Simulation summary

formula, case, theory, result
isolated system of one neutral lithium atom and one neutral sodium atom, lowest-energy electronic solution found, scalar-relativistic r²SCAN, highest occupied orbital eigenvalue ε_H at 0.25 Å -4.01 eV; highest occupied orbital eigenvalue ε_H at 0.3 Å -3.99 eV; highest occupied orbital eigenvalue ε_H at 0.35 Å -3.98 eV; highest occupied orbital eigenvalue ε_H at 0.4 Å -3.84 eV; highest occupied orbital eigenvalue ε_H at 0.45 Å -3.82 eV; highest occupied orbital eigenvalue ε_H at 0.5 Å -3.89 eV
isolated system of one neutral phosphorus atom and one neutral vanadium atom, lowest-energy electronic solution found, scalar-relativistic r²SCAN, highest occupied orbital eigenvalue ε_H at 0.15 Å -7.82 eV; highest occupied orbital eigenvalue ε_H at 0.2 Å -6.51 eV; highest occupied orbital eigenvalue ε_H at 0.25 Å -5.37 eV; highest occupied orbital eigenvalue ε_H at 0.3 Å -4.50 eV; highest occupied orbital eigenvalue ε_H at 0.35 Å -3.68 eV; highest occupied orbital eigenvalue ε_H at 0.4 Å -4.22 eV
an isolated pair of neutral O and Cd atoms, lowest electronic state found, scalar-relativistic r²SCAN, highest occupied orbital eigenvalue ε_H at 1.1 Å -6.60 eV; highest occupied orbital eigenvalue ε_H at 1.2 Å -6.75 eV; highest occupied orbital eigenvalue ε_H at 1.3 Å -6.88 eV; highest occupied orbital eigenvalue ε_H at 1.4 Å -6.69 eV; highest occupied orbital eigenvalue ε_H at 1.5 Å -6.44 eV; highest occupied orbital eigenvalue ε_H at 1.6 Å -6.19 eV
an isolated pair of neutral Rb and Os atoms, lowest electronic state found, scalar-relativistic r²SCAN, highest occupied orbital eigenvalue ε_H at 0.8 Å -4.12 eV; highest occupied orbital eigenvalue ε_H at 0.9 Å -5.69 eV; highest occupied orbital eigenvalue ε_H at 1 Å -5.29 eV; highest occupied orbital eigenvalue ε_H at 1.1 Å -4.94 eV; highest occupied orbital eigenvalue ε_H at 1.2 Å -4.72 eV; highest occupied orbital eigenvalue ε_H at 1.3 Å -4.57 eV
isolated system of one neutral technetium atom and one neutral cadmium atom, lowest-energy electronic solution found, scalar-relativistic r²SCAN, highest occupied orbital eigenvalue ε_H at 2.4 Å -3.91 eV; highest occupied orbital eigenvalue ε_H at 2.6 Å -3.70 eV
isolated system of one neutral beryllium atom and one neutral potassium atom, lowest-energy electronic solution found, scalar-relativistic r²SCAN, highest occupied orbital eigenvalue ε_H at 0.7 Å -2.94 eV; highest occupied orbital eigenvalue ε_H at 0.8 Å -4.07 eV; highest occupied orbital eigenvalue ε_H at 0.9 Å -3.69 eV; highest occupied orbital eigenvalue ε_H at 1 Å -3.57 eV; highest occupied orbital eigenvalue ε_H at 1.1 Å -2.76 eV; highest occupied orbital eigenvalue ε_H at 1.2 Å -2.84 eV
isolated system of one neutral arsenic atom and one neutral xenon atom, lowest-energy electronic solution found, scalar-relativistic r²SCAN, highest occupied orbital eigenvalue ε_H at 2.2 Å -3.95 eV; highest occupied orbital eigenvalue ε_H at 2.4 Å -4.02 eV; highest occupied orbital eigenvalue ε_H at 2.6 Å -4.04 eV; highest occupied orbital eigenvalue ε_H at 2.8 Å -4.65 eV; highest occupied orbital eigenvalue ε_H at 3 Å -5.15 eV; highest occupied orbital eigenvalue ε_H at 3.25 Å -5.60 eV
isolated system of one neutral titanium atom and one neutral iridium atom, lowest-energy electronic solution found, scalar-relativistic r²SCAN, highest occupied orbital eigenvalue ε_H at 0.3 Å -5.09 eV; highest occupied orbital eigenvalue ε_H at 0.35 Å -5.35 eV; highest occupied orbital eigenvalue ε_H at 0.4 Å -4.74 eV; highest occupied orbital eigenvalue ε_H at 0.45 Å -2.53 eV; highest occupied orbital eigenvalue ε_H at 0.5 Å -2.62 eV; highest occupied orbital eigenvalue ε_H at 0.6 Å -2.43 eV
isolated system of one neutral helium atom and one neutral gold atom, lowest-energy electronic solution found, scalar-relativistic r²SCAN, highest occupied orbital eigenvalue ε_H at 0.35 Å -3.18 eV; highest occupied orbital eigenvalue ε_H at 0.4 Å -3.24 eV; highest occupied orbital eigenvalue ε_H at 0.45 Å -3.30 eV; highest occupied orbital eigenvalue ε_H at 0.5 Å -3.34 eV; highest occupied orbital eigenvalue ε_H at 0.6 Å -3.42 eV; highest occupied orbital eigenvalue ε_H at 0.7 Å -3.53 eV
isolated system of one neutral potassium atom and one neutral iridium atom, lowest-energy electronic solution found, scalar-relativistic r²SCAN, highest occupied orbital eigenvalue ε_H at 0.7 Å -3.70 eV; highest occupied orbital eigenvalue ε_H at 0.8 Å -4.90 eV; highest occupied orbital eigenvalue ε_H at 0.9 Å -6.37 eV; highest occupied orbital eigenvalue ε_H at 1 Å -6.27 eV; highest occupied orbital eigenvalue ε_H at 1.1 Å -5.86 eV; highest occupied orbital eigenvalue ε_H at 1.2 Å -5.60 eV
isolated system of one neutral chlorine atom and one neutral strontium atom, lowest-energy electronic solution found, scalar-relativistic r²SCAN, highest occupied orbital eigenvalue ε_H at 0.5 Å -4.36 eV; highest occupied orbital eigenvalue ε_H at 0.6 Å -4.28 eV; highest occupied orbital eigenvalue ε_H at 0.7 Å -4.96 eV; highest occupied orbital eigenvalue ε_H at 0.8 Å -3.47 eV; highest occupied orbital eigenvalue ε_H at 0.9 Å -2.21 eV; highest occupied orbital eigenvalue ε_H at 1 Å -3.09 eV
isolated system of one neutral helium atom and one neutral argon atom, lowest-energy electronic solution found, scalar-relativistic r²SCAN, highest occupied orbital eigenvalue ε_H at 1.2 Å -4.97 eV; highest occupied orbital eigenvalue ε_H at 1.3 Å -6.07 eV; highest occupied orbital eigenvalue ε_H at 1.4 Å -7.06 eV; highest occupied orbital eigenvalue ε_H at 1.5 Å -7.90 eV; highest occupied orbital eigenvalue ε_H at 1.6 Å -8.59 eV; highest occupied orbital eigenvalue ε_H at 1.8 Å -9.54 eV
an isolated pair of neutral Si and Cl atoms, lowest electronic state found, scalar-relativistic r²SCAN, highest occupied orbital eigenvalue ε_H at 0.125 Å -2.92 eV; highest occupied orbital eigenvalue ε_H at 0.15 Å -2.71 eV; highest occupied orbital eigenvalue ε_H at 0.2 Å -2.15 eV; highest occupied orbital eigenvalue ε_H at 0.25 Å -5.84 eV; highest occupied orbital eigenvalue ε_H at 0.3 Å -7.05 eV; highest occupied orbital eigenvalue ε_H at 0.35 Å -8.01 eV
an isolated pair of neutral H and I atoms, lowest electronic state found, scalar-relativistic r²SCAN, highest occupied orbital eigenvalue ε_H at 0.25 Å -8.22 eV; highest occupied orbital eigenvalue ε_H at 0.3 Å -8.15 eV; highest occupied orbital eigenvalue ε_H at 0.35 Å -8.14 eV; highest occupied orbital eigenvalue ε_H at 0.4 Å -8.14 eV; highest occupied orbital eigenvalue ε_H at 0.45 Å -8.13 eV; highest occupied orbital eigenvalue ε_H at 0.5 Å -8.08 eV
isolated system of one neutral xenon atom and one neutral thallium atom, lowest-energy electronic solution found, scalar-relativistic r²SCAN, highest occupied orbital eigenvalue ε_H at 0.9 Å -2.42 eV; highest occupied orbital eigenvalue ε_H at 1 Å -2.08 eV; highest occupied orbital eigenvalue ε_H at 1.1 Å -2.22 eV; highest occupied orbital eigenvalue ε_H at 1.2 Å -2.38 eV; highest occupied orbital eigenvalue ε_H at 1.3 Å -2.51 eV; highest occupied orbital eigenvalue ε_H at 1.4 Å -2.60 eV
an isolated pair of neutral Cu and Ge atoms, lowest electronic state found, scalar-relativistic r²SCAN, highest occupied orbital eigenvalue ε_H at 1.2 Å -5.35 eV; highest occupied orbital eigenvalue ε_H at 1.3 Å -5.14 eV; highest occupied orbital eigenvalue ε_H at 1.4 Å -4.98 eV; highest occupied orbital eigenvalue ε_H at 1.5 Å -4.77 eV; highest occupied orbital eigenvalue ε_H at 1.6 Å -4.65 eV; highest occupied orbital eigenvalue ε_H at 1.8 Å -4.50 eV
isolated system of one neutral carbon atom and one neutral gallium atom, lowest-energy electronic solution found, scalar-relativistic r²SCAN, highest occupied orbital eigenvalue ε_H at 0.9 Å -6.88 eV; highest occupied orbital eigenvalue ε_H at 1 Å -7.06 eV; highest occupied orbital eigenvalue ε_H at 1.1 Å -6.80 eV; highest occupied orbital eigenvalue ε_H at 1.2 Å -6.43 eV; highest occupied orbital eigenvalue ε_H at 1.3 Å -6.06 eV; highest occupied orbital eigenvalue ε_H at 1.4 Å -5.72 eV
isolated system of one neutral zinc atom and one neutral cadmium atom, lowest-energy electronic solution found, scalar-relativistic r²SCAN, highest occupied orbital eigenvalue ε_H at 0.35 Å -6.62 eV; highest occupied orbital eigenvalue ε_H at 0.4 Å -6.95 eV; highest occupied orbital eigenvalue ε_H at 0.45 Å -6.40 eV; highest occupied orbital eigenvalue ε_H at 0.5 Å -5.71 eV; highest occupied orbital eigenvalue ε_H at 0.6 Å -4.95 eV; highest occupied orbital eigenvalue ε_H at 0.7 Å -5.28 eV
isolated system of one neutral scandium atom and one neutral selenium atom, lowest-energy electronic solution found, scalar-relativistic r²SCAN, highest occupied orbital eigenvalue ε_H at 2 Å -4.21 eV
an isolated pair of neutral V and Tc atoms, lowest electronic state found, scalar-relativistic r²SCAN, highest occupied orbital eigenvalue ε_H at 0.25 Å -6.83 eV; highest occupied orbital eigenvalue ε_H at 0.3 Å -5.30 eV; highest occupied orbital eigenvalue ε_H at 0.35 Å -5.49 eV; highest occupied orbital eigenvalue ε_H at 0.4 Å -5.58 eV; highest occupied orbital eigenvalue ε_H at 0.45 Å -4.59 eV; highest occupied orbital eigenvalue ε_H at 0.5 Å -2.55 eV
an isolated pair of neutral K and Sn atoms, lowest electronic state found, scalar-relativistic r²SCAN, highest occupied orbital eigenvalue ε_H at 0.25 Å -1.88 eV; highest occupied orbital eigenvalue ε_H at 0.3 Å -2.79 eV; highest occupied orbital eigenvalue ε_H at 0.35 Å -2.73 eV; highest occupied orbital eigenvalue ε_H at 0.4 Å -2.50 eV; highest occupied orbital eigenvalue ε_H at 0.45 Å -2.29 eV; highest occupied orbital eigenvalue ε_H at 0.5 Å -3.22 eV
an isolated pair of neutral Sr and Bi atoms, lowest electronic state found, scalar-relativistic r²SCAN, highest occupied orbital eigenvalue ε_H at 2.4 Å -3.60 eV; highest occupied orbital eigenvalue ε_H at 2.6 Å -3.70 eV; highest occupied orbital eigenvalue ε_H at 2.8 Å -3.48 eV
isolated system of one neutral krypton atom and one neutral lanthanum atom, lowest-energy electronic solution found, scalar-relativistic r²SCAN, highest occupied orbital eigenvalue ε_H at 0.35 Å -3.60 eV; highest occupied orbital eigenvalue ε_H at 0.4 Å -3.94 eV; highest occupied orbital eigenvalue ε_H at 0.45 Å -3.45 eV; highest occupied orbital eigenvalue ε_H at 0.5 Å -3.82 eV; highest occupied orbital eigenvalue ε_H at 0.6 Å -3.28 eV; highest occupied orbital eigenvalue ε_H at 0.7 Å -2.10 eV
isolated system of one neutral neon atom and one neutral barium atom, lowest-energy electronic solution found, scalar-relativistic r²SCAN, highest occupied orbital eigenvalue ε_H at 3.25 Å -3.16 eV; highest occupied orbital eigenvalue ε_H at 3.5 Å -3.19 eV
isolated system of one neutral chromium atom and one neutral indium atom, lowest-energy electronic solution found, scalar-relativistic r²SCAN, highest occupied orbital eigenvalue ε_H at 0.25 Å -2.06 eV; highest occupied orbital eigenvalue ε_H at 0.3 Å -3.48 eV; highest occupied orbital eigenvalue ε_H at 0.35 Å -5.88 eV; highest occupied orbital eigenvalue ε_H at 0.4 Å -5.92 eV; highest occupied orbital eigenvalue ε_H at 0.45 Å -5.72 eV; highest occupied orbital eigenvalue ε_H at 0.5 Å -5.06 eV
isolated system of one neutral titanium atom and one neutral lanthanum atom, lowest-energy electronic solution found, scalar-relativistic r²SCAN, highest occupied orbital eigenvalue ε_H at 2.2 Å -3.17 eV
an isolated pair of neutral Mg and Mn atoms, lowest electronic state found, scalar-relativistic r²SCAN, highest occupied orbital eigenvalue ε_H at 1 Å -2.98 eV; highest occupied orbital eigenvalue ε_H at 1.1 Å -2.34 eV; highest occupied orbital eigenvalue ε_H at 1.2 Å -3.17 eV; highest occupied orbital eigenvalue ε_H at 1.3 Å -3.63 eV; highest occupied orbital eigenvalue ε_H at 1.4 Å -3.57 eV; highest occupied orbital eigenvalue ε_H at 1.5 Å -3.48 eV
isolated system of one neutral helium atom and one neutral nitrogen atom, lowest-energy electronic solution found, scalar-relativistic r²SCAN, highest occupied orbital eigenvalue ε_H at 1.2 Å -6.02 eV; highest occupied orbital eigenvalue ε_H at 1.3 Å -5.55 eV; highest occupied orbital eigenvalue ε_H at 1.4 Å -6.34 eV; highest occupied orbital eigenvalue ε_H at 1.5 Å -6.98 eV; highest occupied orbital eigenvalue ε_H at 1.6 Å -7.47 eV; highest occupied orbital eigenvalue ε_H at 1.8 Å -8.13 eV
isolated system of one neutral beryllium atom and one neutral zinc atom, lowest-energy electronic solution found, scalar-relativistic r²SCAN, highest occupied orbital eigenvalue ε_H at 0.8 Å -5.05 eV; highest occupied orbital eigenvalue ε_H at 0.9 Å -4.88 eV; highest occupied orbital eigenvalue ε_H at 1 Å -4.72 eV; highest occupied orbital eigenvalue ε_H at 1.1 Å -4.79 eV; highest occupied orbital eigenvalue ε_H at 1.2 Å -4.72 eV; highest occupied orbital eigenvalue ε_H at 1.3 Å -4.53 eV
isolated system of one neutral scandium atom and one neutral strontium atom, lowest-energy electronic solution found, scalar-relativistic r²SCAN, highest occupied orbital eigenvalue ε_H at 0.25 Å -3.06 eV; highest occupied orbital eigenvalue ε_H at 0.3 Å -3.80 eV; highest occupied orbital eigenvalue ε_H at 0.35 Å -3.92 eV; highest occupied orbital eigenvalue ε_H at 0.4 Å -2.49 eV; highest occupied orbital eigenvalue ε_H at 0.45 Å -2.50 eV; highest occupied orbital eigenvalue ε_H at 0.5 Å -2.62 eV
an isolated pair of neutral Cr and Lu atoms, lowest electronic state found, scalar-relativistic r²SCAN, highest occupied orbital eigenvalue ε_H at 0.3 Å -4.42 eV; highest occupied orbital eigenvalue ε_H at 0.35 Å -5.37 eV; highest occupied orbital eigenvalue ε_H at 0.4 Å -5.83 eV; highest occupied orbital eigenvalue ε_H at 0.45 Å -5.84 eV; highest occupied orbital eigenvalue ε_H at 0.5 Å -5.41 eV; highest occupied orbital eigenvalue ε_H at 0.6 Å -4.61 eV
isolated system of one neutral molybdenum atom and one neutral cadmium atom, lowest-energy electronic solution found, scalar-relativistic r²SCAN, highest occupied orbital eigenvalue ε_H at 1.4 Å -4.19 eV; highest occupied orbital eigenvalue ε_H at 1.5 Å -3.87 eV; highest occupied orbital eigenvalue ε_H at 1.6 Å -3.67 eV; highest occupied orbital eigenvalue ε_H at 1.8 Å -3.65 eV; highest occupied orbital eigenvalue ε_H at 2 Å -3.83 eV; highest occupied orbital eigenvalue ε_H at 2.2 Å -3.97 eV